Simulation summary

compound  case  method  remark  nearest-neighbour Zr–O distance, charge state +1 [Å]  Δr(Zr) from the lattice site, q = +1 [Å]
rhombohedral BTO  zirconium replacing titanium  DFT-r2SCAN  this charge state isn't settled  2.06  0.15